[r2SCAN+U] orthorhombic FeFrMo2O8 in Pnma: volumetric mass density = 4.92 g/cm^3, signed distance to the hull of all other phases (positive above) = 13 meV per atom
[HSE] monoclinic As4Hf3P2S6 in C2/m: calculated lowest direct bandgap = 1.10 eV
[PBEsol+DMFT at 1200 K with a fixed double counting, paramagnetic] cubic Fe7Sn in Im-3m, double counting: fixed, kelvin: 1200: energy gap from paramagnetic DMFT = 0.0 eV, largest long-time local moment (z component, paramagnetic DMFT) = 2.3 Bohr magnetons, largest instantaneous local magnetic moment along one axis from DMFT = 2.62 Bohr magnetons
[GGA-PBE] Al3CrO6 in R32: incompressibility = 225 GPa